DFT results

According to mBJ, Zn₃SSeTe (P3m1) has a conduction-band effective mass of 0.23 mₑ.
At the MS2 level, GaAlN2 (P3m1) shows a volume per atom of 11.2 Å3/atom.
According to PBE, Al$_{3}$NiY (Pnma) has a volume per atom of 17.6 Å3/atom.
At the PBEsol level, Hf$_{2}$S (P6$_{3}$/mmc) (-2.4% (0001) biaxial strain, out-of-plane dimension fixed) shows a computed E$_{gap}$ of 0.00 eV.
At the PET-MAD-S 1.6 (machine-learned potential) level, AgLi2F3 (I4/mmm) shows a ΔH$_{f}$ of -2.34 eV atom⁻¹.
As measured, LaAlO3 (Pm-3m) has a = 3.792 Å (cubic, cubic cell). As measured, LaAlO3 (pseudocubic perovskite, R-3c) has a density of 6.51 g/cm³ (single crystal, 298 K). At the PBEsol level, cubic LaAlO3 (Pm-3m) shows a mass per unit volume of 6.573 g/cc, a mean nearest-neighbour distance of 2.047 Å, a unit-cell edge length a of 3.781 Å and a mean Al-site bond distance (CN = 6) of 1.890 Å.
Experimentally, In2Au (Fm-3m) has a formation enthalpy of -18 kcal/mol (298.15 K). At the SevenNet-0 (machine-learned potential) level, In$_{2}$Au (Fm$\bar{3}$m) shows a ΔH$_{f}$ of -0.25 eV atom⁻¹.
At the PBE level, VTi$_{3}$CN$_{3}$ (Amm2) shows a unit-cell edge length a of 2.989 Å, a lattice parameter b of 8.483 Å, a unit-cell parameter c of 5.988 Å, a mass per unit volume of 5.437 g/cc and a mean nearest-neighbour distance of 2.098 Å.
According to PBEsol, ordered MgSe$_{0.75}$Te$_{0.25}$ (P3m1) (-0.8% uniaxial deformation along [1$\bar{1}$00]) has a volume per atom of 27.8 Å3/atom.
At the r²SCAN level, SnTiCd$_{2}$O$_{6}$ (R3) (biaxially strained by +1% in the (0001) plane) shows an E$_{strain}$ of 2.471 meV atom⁻¹ and a ⟨σ$_{∥}$⟩ (tension positive) of 3.282 GPa.
According to PBE0@PBE, GeBiSb$_{3}$Te$_{7}$ (P3m1) (biaxially strained by +0.75% in the (0001) plane) (remark: doubtful: the step to a band edge, which was taken from another method's bands, may not hold here) has a computed min. direct gap of 1.085 eV.
At the PBE level, MgBeO$_{2}$ (P3m1) (remark: doubtful) shows a harmonic mean of the directional hole effective masses of 1.244 mₑ.
At the PBE level, VTa$_{4}$CN$_{4}$ (Cm) (-3% uniaxial deformation along [001]) shows a density of electronic states g(E) within roughly 0.2 eV on either side of the Fermi level of 0.400 states/eV per atom, an E$_{strain}$ of 15.27 meV atom⁻¹ and a uniaxial stress (+ tensile, − compressive) of -15.10 GPa.
Experimentally, KCl (rock salt, Fm-3m) at ambient pressure has a band gap of 8.7 eV (mostly low-temperature values). According to HSE06, rock-salt KCl (Fm-3m) (at 2 GPa) has a computed E$_{gap}$ of 6.78 eV.
According to PBEsol, Nb$_{2}$ZrPb$_{3}$O$_{9}$ (Pm) (in the Pb$_{3}$ZrTi$_{2}$O$_{9}$ lattice) has a density of electronic states g(E) within roughly 0.4 eV on either side of the Fermi level of 0.298 states/eV per atom.
According to PBEsol, MgTiO3 (C2/m) (+4.5% biaxial strain in the (001) plane, other dimensions held) has an E$_{strain}$ of 42.04 meV atom⁻¹ and a ⟨σ$_{∥}$⟩ (tension positive) of 12.14 GPa.